Task: estimate the DD-PBE0 on HSE06 geometries result for Ga on Si's site next to interstitial Cr in diamond cubic Si in Fd-3m (charge +1, spin 2, about Cs symmetry, nucleus: Ga with 4 Si at 2.33 to 2.54 Å and 1 Cr at 2.46 Å, part of the defect, 2.46 Å from the atom with the most spin).
Answer: spin density integrated over the atom's Voronoi cell -0.007 electrons

Task: estimate the DD-PBE0 on HSE06 geometries result for a defect pair of a tantalum-for-hafnium substitution and a barium-for-hafnium substitution in monoclinic HfO$_{2}$ (charge -2, spin 1/2, about C1 symmetry, nucleus: Hf with 7 O at 2.04 to 2.23 Å, 3.38 Å from the atom with the most spin).
Answer: spin density integrated over the atom's Voronoi cell 0.008 electrons

Task: estimate the r2SCAN on HSE06 geometries result for Be on Si's site next to S on C's site in 4H-SiC in P63mc (4H polytype, charge +1, spin 1/2, on the hexagonal site of Si and the quasi-cubic site of C, about C1 symmetry, nucleus: C with 3 Si at 1.87 Å and 1 Be at 2.08 Å, with the most spin).
Answer: spin density integrated over the atom's Voronoi cell 0.390 electrons

Task: estimate the DD-PBE0 on HSE06 geometries result for a defect pair of an yttrium-for-aluminum substitution and an yttrium-for-aluminum substitution in α-Al$_{2}$O$_{3}$ (charge +2, spin 1, about C1 symmetry, nucleus: Y with 8 O at 2.07 to 2.99 Å, part of the defect, 4.27 Å from the atom with the most spin).
Answer: spin density integrated over the atom's Voronoi cell 0.014 electrons

Q: What does DD-PBE0 on HSE06 geometries give for La on Hf's site next to W on Hf's site in HfZrO4 in Pc (polar orthorhombic phase, Hf and Zr in alternate (001) planes, charge -2, spin 3/2, about C1 symmetry, nucleus: La with 8 O at 2.23 to 3.00 Å, part of the defect, 3.44 Å from the atom with the most spin)?
A: The spin density integrated over the atom's Voronoi cell is 0.006 electrons.

Q: What does PBEsol on HSE06 geometries give for a defect pair of a nitrogen-for-oxygen substitution and a nitrogen-for-oxygen substitution in tetragonal HfSiO$_{4}$ in I4$_{1}$/amd, No. 141 (charge -1, spin 1/2, about C1 symmetry, nucleus: Hf with 7 O at 2.11 to 2.29 Å and 1 N at 2.14 Å, 2.14 Å from the atom with the most spin) (remark: this charge is never the stable one)?
A: The spin density integrated over the atom's Voronoi cell is 0.005 electrons.

Q: What does r2SCAN on HSE06 geometries give for a defect pair of a zirconium-for-aluminum substitution and a boron-for-aluminum substitution in w-AlN (charge -1, spin 1, about Cs symmetry, nucleus: N with 1 B at 1.45 Å, 2 Al at 1.91 Å and 1 Zr at 2.13 Å, 2.13 Å from the atom with the most spin) (remark: sensitive to the k-mesh)?
A: The spin density integrated over the atom's Voronoi cell is 0.082 electrons.

Q: What does DD-PBE0 on HSE06 geometries give for a defect pair of a silicon-for-lanthanum substitution and a fluorine-for-oxygen substitution in hexagonal La$_{2}$O$_{3}$ in P$\bar{3}$m1, No. 164 (charge +1, spin 1/2, on the O site with 6 La at a mean 2.73 Å, about C1 symmetry, nucleus: La with 6 O at 2.33 to 2.83 Å and 1 F at 2.73 Å, with the most spin) (remark: this charge is never the stable one; the cell is far too small for this state)?
A: The spin density integrated over the atom's Voronoi cell is 0.147 electrons.

Q: What does PBEsol on HSE06 geometries give for a defect pair of a strontium-for-zirconium substitution and a silicon-for-zirconium substitution in monoclinic ZrO$_{2}$ in P2$_{1}$/c, No. 14 (charge -1, spin 1/2, about C1 symmetry, nucleus: Si with 4 O at 1.62 to 1.69 Å, part of the defect, 3.07 Å from the atom with the most spin) (remark: this charge is never the stable one)?
A: The spin density integrated over the atom's Voronoi cell is 0.001 electrons.